Within PBEsol, rhombohedral TaMo₂Ni (space group R3̄m) (remark: without LO-TO splitting) is found to have a highest phonon wavenumber at q = 0 (without LO–TO splitting) of 245 cm-1. Within LAK, tetragonal LiZrNiIn (space group P4/nmm) is found to have a density of states N(E) averaged over approximately E_F ± 0.2 eV of 0.393 states/eV per atom.